Calculated properties

When a (100) slab of ordered Zr$_{0.5}$Ti$_{0.5}$O$_2$ (~10 Å thick, outermost O replaced by Se) is calculated with PBE, the ionization potential is 7.0 eV.
We ran SevenNet-0 (machine-learned potential) on GeSi$_3$C$_3$Sn (R3m) and found that its Hill shear modulus is 57.13 GPa, its Hill-averaged Young's modulus is 149.6 GPa, its elastic tensor component C$_{11}$ is 216.5 GPa, its elastic tensor component C$_{12}$ is 88.26 GPa, its elastic tensor component C$_{13}$ is 82.68 GPa and its elastic tensor component C$_{33}$ is 236.7 GPa.
We ran B3LYP on Cd substituting for Al (site 2 of 4) in Al4Se3S (P3m1) (under +3% of biaxial strain in the (0001) plane, 1 in 16) (remark: doubtful) and found that its net spin magnetisation per cell is 0.500 Bohr magnetons and its largest single-site spin moment (m$_{max}$) is 0.053 Bohr magnetons.
When the $\mathrm{Ge_{N}}$ defect in InN (indium nitride) (site fraction 1/18) is calculated with r2SCAN+D3(BJ)-ATM (remark: doubtful: it includes the strain energy of another functional's geometry), the substitution energy E$_{sub}$ is 3.3 eV.
We ran PBEsol on the IrCs2Cl6(1 1 1) surface (Fm-3m, no. 225) (17.5 Å film) and found that its workfunction is 5.6 eV.
When the $\mathrm{In_{Si}}$ defect (next to 1 Co and 3 Ni) in Co$_2$NiSi$_6$ (P$\bar{3}$m1) (dopant: In, 4.17%) is calculated with PBE, the unit-cell edge length a is 3.829 Å, the c-axis lattice parameter is 9.373 Å, the mean dopant–neighbour distance over the 4 closest atoms is 2.485 Å and the per-atom volume change ΔV/V$_0$ is 2.296 %.
We ran PBE+D3(BJ) on Sc$_2$BiSbSe$_4$Te$_2$ (Cm) and found that its unit-cell edge length a is 19.30 Å, its unit cell dimension b is 3.999 Å, its c-axis lattice parameter is 6.921 Å, its calculated density is 6.212 g/cc, its mean nearest-neighbor separation is 2.790 Å and its conventional-cell β is 96.91 °.
When the neutral $\mathrm{V_{Hg}}$ defect in Cd$_2$HgTe$_3$ (I$\bar{4}$m2) (30 atoms per supercell, pure elements as reference) is calculated with PBEsol, the formation energy E$_f$ is 1.8 eV.